First-principles data

WC predicts that Rh2AlB2 [I4/mmm] has a N(E) within ~0.2 eV of EF of 0.361 states/eV per atom.